optB88-vdW predicts that cubic CaCrO$_3$ (Pm$\bar{3}$m) (remark: not the ground state) has a volume of 11 Å³ per atom.